DFT results

| formula | case | functional | remark | result |
|---|---|---|---|---|
| Si–Cl bond-breaking reaction of Si(SiH3)3–Cl, a cluster model for Si following halogen-based etching, with HF2⁻(aq) | 3 extra explicit H2O, [etchant] = 1 M, associative pathway | ωB97M-V/SMD//B3LYP-D4 | this method missed its lab check; no saddle was found, so a constrained structure stands in for it | electronic energy of the second transition state relative to the separated reactants (Si-Cl breaks) -81.0 kJ/mol |
| aqueous-phase reaction in which the HO2⁻ anion oxidizes the Si-H bond of a SiH(SiH3)(OH)-H cluster used to model silicon | stepwise oxidative pathway, 1 M etchant, 3 added explicit waters | ωB97M-V/SMD//B3LYP-D4 | this method missed its lab check; probably too high, as this functional overestimates saddles with a long O-O bond | electronic energy of the second transition state relative to the separated reactants (H-O forms, Si-H breaks, O-O breaks and H transfer) -5.0 kJ/mol |
| Ge–O bond cleavage in GeH(SiH3)2-OH (a cluster model of SiGe) by H3PO4 in aqueous solution | 3 extra explicit H2O, [etchant] = 1 M, associative pathway | ωB97M-V/SMD//B3LYP-D4 | this method missed its lab check; no saddle was found, so a constrained structure stands in for it | electronic energy of the second transition state relative to the separated reactants (Ge-O breaks) -50.1 kJ/mol |
| HF-induced splitting of Si(OSiH3)2F-OSiH3 (SiO2 model cluster) at its Si–O bond with H3O⁺ as co-reactant under aqueous conditions | with 3 extra water molecules treated explicitly, 1 mol L⁻¹ preassembled etchant, via an associative pathway | ωB97M-V/SMD//B3LYP-D4 | this method missed its lab check | electronic energy of the second transition state relative to the separated reactants (H transfer) -26.6 kJ/mol; electronic energy of the third intermediate relative to the separated reactants (adduct) -30.1 kJ/mol |